First-principles data

Au2SnSb2 (R-3m, no. 166), (11-20) surface, 8.2 Å thick film; DFT (r2SCAN) (remark: doubtful); density of states within about 0.2 eV of the Fermi level 0.373 states/eV per atom
HfNbMnCo (F-43m, no. 216), (110) surface, 4.3 Å thick film; PBEsol+SOC; work function 4.17 eV